Compound & Case & Functional & Remark & Core-level Sr 3d5/2 binding-energy shift (relative to Sr bonded to 10 C in gaseous Sr(C5Me5)2) [eV] \\
\hline
α-cristobalite SiO2(101) with 4.9 single silanols per nm² & Sr atom (bonded to 10 C, and to 2 O of the surface) of intact adsorbed Sr(C5Me5)2, coverage 0.61 per nm² & PBEsol ΔSCF on r²SCAN+rVV10 geometries & not checked against measurements; at best metastable, as a reacted form is lower & -0.38 \\